Calculated properties

HfTiMn4 [F-43m] was studied in DFT (PBEsol), where its DOS near E_F (about ±0.4 eV) equals 1.223 states/eV per atom, its spin polarization near E_F equals 21.34 % and its maximum atom-resolved spin moment equals 0.685 μB. Sb substituting for Sn in Rh3BSn [I4/mcm] (1 in 6) was studied in rMS-RPBEl, where its DOS near E_F (about ±0.4 eV) equals 0.474 states/eV per atom.